DFT results

With PBE0-D4//rev-vdW-DF2, we obtain for gaseous Ga2Br6 in the saturated vapor over solid Ga2Br6 (molecular crystal, space group P21/c, 2 formula units per primitive cell) (remark: the same calculation in rev-vdW-DF2 missed its lab check on differences between like compounds; melting and decomposition are ignored; a very soft mode may overstate the entropy and pressure) a mol. frac. at temp. where VP is 1 Torr of 0.51.

Calculations on gaseous Zn2(C6H12NS2)4 in the saturated vapor over solid Zn2(C6H12NS2)4 (C6H12NS2 has SMILES CCN(C(=S)[S-])C(C)C) (crystalline molecular solid, P21/c symmetry, primitive-cell Z = 2) with PBE0-D4//rev-vdW-DF2 (remark: the same calculation in rev-vdW-DF2 missed its lab check on differences between like compounds; melting and decomposition are ignored; this method overstates metal-organics' vapor pressures, on average over tenfold) yield a mol. frac. at temp. where VP is 1 Torr of 2.5e-06.

Calculations on gaseous Al2(C7H10F6NO2)2(Me)4 in the saturated vapor over solid Al2(C7H10F6NO2)2(Me)4 (C7H10F6NO2 has SMILES COCCNCC([O-])(C(F)(F)F)C(F)(F)F) (molecular crystal, space group P21/c, 2 formula units per primitive cell, hypothetical packing copied from the In analogue) with PBE0-D4//rev-vdW-DF2 (remark: the same calculation in rev-vdW-DF2 missed its lab check on differences between like compounds; melting and decomposition are ignored; this method overstates metal-organics' vapor pressures, on average over tenfold) yield a mol. frac. at temp. where VP is 1 Torr of 3.7e-08.

Calculations on gaseous Hf2(NMe2)8 in the saturated vapor over solid Hf2(NMe2)8 (crystalline molecular solid, C2/c symmetry, primitive-cell Z = 2) with rev-vdW-DF2 (remark: this method missed its lab check on differences between like compounds; melting and decomposition are ignored; this method overstates metal-organics' vapor pressures, on average over tenfold; a very soft mode may overstate the entropy and pressure; this functional's sublimation energies depend on the pseudopotentials) yield a mol. frac. at temp. where VP is 1 Torr of 5e-12.

With r2SCAN-D4//rev-vdW-DF2, we obtain for gaseous Zn2Cl4 in the saturated vapor over solid ZnCl2 (framework structure, space group I-42d, 2 formula units per primitive cell) (remark: the same calculation in rev-vdW-DF2 missed its lab check on differences between like compounds; melting and decomposition are ignored) a mol. frac. at temp. where VP is 1 Torr of 0.018.

Calculations on gaseous InBr3 in the saturated vapor over solid InBr3 (layered structure, space group C2/m, 2 formula units per primitive cell) with rev-vdW-DF2 (remark: this method missed its lab check on differences between like compounds; melting and decomposition are ignored; the volume may be wrong, to judge by measurements; this functional's sublimation energies depend on the pseudopotentials) yield a mol. frac. at temp. where VP is 1 Torr of 0.71.

With PBE0-D4//rev-vdW-DF2, we obtain for gaseous GaC2H8N in the saturated vapor over solid Ga3(NMe2)3H6 (molecular crystal, space group P21/c, 4 formula units per primitive cell) (remark: the same calculation in rev-vdW-DF2 missed its lab check on differences between like compounds; melting and decomposition are ignored; this method overstates metal-organics' vapor pressures, on average over tenfold) a mol. frac. at temp. where VP is 1 Torr of 2.3e-05.

With r2SCAN+rVV10//rev-vdW-DF2, we obtain for gaseous TiC10H30N6Si in the saturated vapor over solid Ti2(C6H18N4Si)2(NMe2)4 (C6H18N4Si has SMILES CN(C)[Si]([N-2])(N(C)C)N(C)C) (P-1 molecular crystal with 1 formula unit in the primitive unit cell) (remark: the same calculation in rev-vdW-DF2 missed its lab check on differences between like compounds; melting and decomposition are ignored) a mol. frac. at temp. where VP is 1 Torr of 1.2e-15.

Calculations on gaseous In2I6 in the saturated vapor over solid In2I6 (molecular crystal, space group P21/c, 2 formula units per primitive cell, hypothetical packing copied from the Ga analogue) with r2SCAN-D4//rev-vdW-DF2 (remark: the same calculation in rev-vdW-DF2 missed its lab check on differences between like compounds; melting and decomposition are ignored; the real compound may be bridged, and far less volatile) yield a mol. frac. at temp. where VP is 1 Torr of 0.99.

With r2SCAN+rVV10//rev-vdW-DF2, we obtain for gaseous SnC3ClH7O in the saturated vapor over solid Sn2(OiPr)2Cl2 (crystalline molecular solid, P21/c symmetry, primitive-cell Z = 2) (remark: the same calculation in rev-vdW-DF2 missed its lab check on differences between like compounds; melting and decomposition are ignored; the molecule's bonding changes as it leaves the crystal) a mol. frac. at temp. where VP is 1 Torr of 0.00011.

Calculations on gaseous Cu2C4H6O4 in the saturated vapor over solid Cu(OAc) (chain-like P21/m structure with a 4-formula-unit primitive cell) with r2SCAN+rVV10//rev-vdW-DF2 (remark: the same calculation in rev-vdW-DF2 missed its lab check on differences between like compounds; melting and decomposition are ignored; a free molecule has an imaginary mode) yield a mol. frac. at temp. where VP is 1 Torr of 1.

With r2SCAN+rVV10//rev-vdW-DF2, we obtain for gaseous Al2(C7H13N2)2(Me)4 in the saturated vapor over solid Al2(C7H13N2)2(Me)4 (C7H13N2 has SMILES CC(C)[N-]C1=NCCC1) (crystalline molecular solid, P21/c symmetry, primitive-cell Z = 2) (remark: the same calculation in rev-vdW-DF2 missed its lab check on differences between like compounds; melting and decomposition are ignored) a mol. frac. at temp. where VP is 1 Torr of 0.00091.

With rev-vdW-DF2, we obtain for gaseous Zr2F8 in the saturated vapor over solid ZrF4 (framework structure, space group P42/m, 8 formula units per primitive cell) (remark: this method missed its lab check on differences between like compounds; melting and decomposition are ignored; this functional's sublimation energies depend on the pseudopotentials) a mol. frac. at temp. where VP is 1 Torr of 0.00031.

Calculations on gaseous GaC3H7S2 in the saturated vapor over solid Ga2(C2H4S2)2(Me)2 (C2H4S2 has SMILES [S-]CC[S-]) (molecular crystal, space group P-1, 1 formula unit per primitive cell) with PBE0-D4//rev-vdW-DF2 (remark: the same calculation in rev-vdW-DF2 missed its lab check on differences between like compounds; melting and decomposition are ignored; this method overstates metal-organics' vapor pressures, on average over tenfold; a free molecule has an imaginary mode) yield a mol. frac. at temp. where VP is 1 Torr of 0.088.

Calculations on gaseous ZrCl4 in the saturated vapor over solid ZrCl4 (chain-like P2/c structure with a 2-formula-unit primitive cell) with r2SCAN-D4//rev-vdW-DF2 (remark: the same calculation in rev-vdW-DF2 missed its lab check on differences between like compounds; melting and decomposition are ignored) yield a mol. frac. at temp. where VP is 1 Torr of 1.

Calculations on gaseous YC12H42N3Si6 in the saturated vapor over solid Y2(C4H14NSi2)6 (C4H14NSi2 has SMILES C[SiH](C)[N-][SiH](C)C) (crystalline molecular solid, P-1 symmetry, primitive-cell Z = 2) with rev-vdW-DF2 (remark: this method missed its lab check on differences between like compounds; melting and decomposition are ignored; this method overstates metal-organics' vapor pressures, on average over tenfold; this functional's sublimation energies depend on the pseudopotentials) yield a mol. frac. at temp. where VP is 1 Torr of 1.